| Formula | Symmetry | System | Theory | Remark | Result |
|---|---|---|---|---|---|
| Zr2Ti2CrN5 | I4mm | neutral Ti vacancy (site 1 of 2), 50-atom cell | r2SCAN+rVV10 | not the ground state | density of states within about 0.4 eV of the Fermi level 0.317 states/eV per atom; spin polarisation near the Fermi level 1.59 %; largest spin moment on one atom 2.579 μB |
| Co5Ge | Cmmm | neutral Co vacancy (site 1 of 3), 36-atom cell | r2SCAN meta-GGA | - | density of states within about 0.4 eV of the Fermi level 0.762 states/eV per atom; spin polarisation near the Fermi level -58.10 %; net spin moment of the cell 49.78 μB; largest spin moment on one atom 1.927 μB |
| ordered ZrSe0.75S0.25 | I4mm, No. 107 | - | GFN1-xTB (tight binding) | doubtful: it relaxed to a cell whose proportions differ from the given one's by over 8% | density of states within about 0.4 eV of the Fermi level 3.599 states/eV per atom |
| CrTaTi2N3 | C2/m, No. 12 | - | DFT (PBEsol) | - | density of states within about 0.4 eV of the Fermi level 0.498 states/eV per atom; spin polarisation near the Fermi level -2.98 %; largest spin moment on one atom 0.584 μB; energy of mixing from Ti2Cr2N3 and Ti2Ta2N3 in the I4/mmm structure 7.603 meV/atom |
| V2MoB6 | P6/mmm | neutral Mo vacancy, 54-atom cell | HSE06 hybrid DFT | - | density of states within about 0.4 eV of the Fermi level 0.287 states/eV per atom |
| GaZn8Mg3 | Cm, No. 8 | neutral Zn monovacancy (V_Zn) (site 2 of 6), supercell of 36 atoms | DFT (PBEsol) | - | density of states within about 0.4 eV of the Fermi level 0.296 states/eV per atom |
| ZrRh6Ge4 | P-6m2 | Sn substituting for Ge (6-fold site), 25% Sn | DFT (PBEsol) | - | density of states within about 0.4 eV of the Fermi level 0.476 states/eV per atom |
| ScFe4As2 | P42/mnm | - | r2SCAN meta-GGA | - | density of states within about 0.4 eV of the Fermi level 0.700 states/eV per atom; spin polarisation near the Fermi level -31.24 %; largest spin moment on one atom 2.288 μB |
| PbPd2Sc2 | P4/mbm, No. 127 | - | DFT (PBEsol) | - | density of states within about 0.4 eV of the Fermi level 0.519 states/eV per atom |
| Zr2Si | I4/mcm | - | r2SCAN meta-GGA | - | density of states within about 0.4 eV of the Fermi level 0.522 states/eV per atom |
| GaAuSc | P-6m2, No. 187 | neutral Sc monovacancy (V_Sc) (site 1 of 2), supercell of 36 atoms | HSE06 hybrid DFT | doubtful | density of states within about 0.4 eV of the Fermi level 0.320 states/eV per atom |
| 1T-ZrTe2 | P-3m1 | - | rVV10 | - | density of states within about 0.4 eV of the Fermi level 0.319 states/eV per atom |
| Nb2TaSi6 | C222, No. 21 | - | HSE06 hybrid DFT | - | density of states within about 0.4 eV of the Fermi level 0.242 states/eV per atom |
| Ba2Sr7 | P-3m1 | neutral Ba interstitial, 36-atom cell | DFT (PBEsol) | - | density of states within about 0.4 eV of the Fermi level 1.364 states/eV per atom |
| Ta2VSi2 | P4/mbm, No. 127 | - | DFT (PBEsol) | - | density of states within about 0.4 eV of the Fermi level 0.637 states/eV per atom |
| Sn7Ge4Si3 | Cm, No. 8 | Al on the Ge site (Al_Ge) (next to 3 Ge and 1 Sn), 1 out of 12 | r2SCAN+D3(BJ)-ATM | - | density of states within about 0.4 eV of the Fermi level 0.108 states/eV per atom |
| In2Pt3 | P63/mmc, No. 194 | Lu on the In site (Lu_In) (site 1 of 3), 1 out of 16 | HISS | - | density of states within about 0.4 eV of the Fermi level 0.146 states/eV per atom |
| Pt2Hf2Se3Te5 | Cm, No. 8 | - | HSE06 hybrid DFT | - | density of states within about 0.4 eV of the Fermi level 0.113 states/eV per atom |
| ordered Sr4As0.5P2.5 | I-4, No. 82 | neutral P monovacancy (V_P) (site 2 of 2), supercell of 28 atoms | HSEsol | - | density of states within about 0.4 eV of the Fermi level 0.395 states/eV per atom |
| Ga6AuY | P4/mmm, No. 123 | - | HSE06 hybrid DFT | - | density of states within about 0.4 eV of the Fermi level 0.216 states/eV per atom |
| Cu6PdRh | P4/mmm, No. 123 | - | HSE06 hybrid DFT | - | density of states within about 0.4 eV of the Fermi level 0.362 states/eV per atom |
| PdScMg2 | Cmcm, No. 63 | Ca on the Mg site (Ca_Mg), 1 out of 12 | optB88-vdW | - | density of states within about 0.4 eV of the Fermi level 0.704 states/eV per atom |
| Al3Cu2 | P-3m1, No. 164 | As on the Al site (As_Al) (6-fold site), 1 out of 18 | r2SCAN meta-GGA | - | density of states within about 0.4 eV of the Fermi level 0.227 states/eV per atom |
| Sn2Ti2Sc2O | I4/mmm, No. 139 | F on the O site (F_O), 1 out of 5 | r2SCAN meta-GGA | - | density of states within about 0.4 eV of the Fermi level 0.858 states/eV per atom |
| Cu5Pd4Rh | P4/mmm, No. 123 | - | vdW-DF2 | - | density of states within about 0.4 eV of the Fermi level 1.031 states/eV per atom; spin polarisation near the Fermi level -11.76 %; largest spin moment on one atom 0.763 μB |
| rhombohedral BiBaO3 | - | Ag on the Bi site (Ag_Bi) (site 1 of 2), x_Ag = 25% | DFT (PBEsol) | - | density of states within about 0.4 eV of the Fermi level 0.188 states/eV per atom |
| Rh4ZrLa2Sb3 | P-4m2, No. 115 | neutral interstitial Sb (Sb_i), supercell of 30 atoms | DFT (PBEsol) | - | density of states within about 0.4 eV of the Fermi level 0.668 states/eV per atom |
| ScFeAl | Amm2 | neutral Sc-on-Al antisite (next to 2 Al, 4 Fe and 6 Sc), 36-atom cell | DFT (PBEsol) | - | density of states within about 0.4 eV of the Fermi level 0.858 states/eV per atom; spin polarisation near the Fermi level -15.35 %; net spin moment of the cell 14.19 μB; largest spin moment on one atom 1.733 μB |
| Al8Pd4Sr | C2/m, No. 12 | Au on the Pd site (Au_Pd), 1 out of 8 | DFT (PBEsol) | - | density of states within about 0.4 eV of the Fermi level 0.274 states/eV per atom |
| Al2Pd5Y | Fmmm, No. 69 | Sn on the Al site (Sn_Al), 1 out of 8 | DFT (PBEsol) | - | density of states within about 0.4 eV of the Fermi level 0.262 states/eV per atom |
| Ta4Zr3C7 | Cm, No. 8 | Hf on the Zr site (Hf_Zr) (site 2 of 3), 1 out of 9 | r2SCAN+SOC | - | density of states within about 0.4 eV of the Fermi level 0.258 states/eV per atom |
| Sc5SiTe5 | P-1, No. 2 | P on the Te site (P_Te) (site 3 of 3), 1 out of 15 | r2SCAN meta-GGA | - | density of states within about 0.4 eV of the Fermi level 0.251 states/eV per atom |